With r2SCAN+rVV10, we obtain for C₈H₂₄Cl₂CuN₄O₈ (P1̄) a shear modulus G of 6.9 GPa, an elastic modulus (E) of 17.9 GPa, a negative ratio of transverse to axial strain of 0.31, a crystallographic density Dx of 1.84 g/cm3, a B of 14.4 GPa and a universal elastic anisotropy (AU) of 1.4.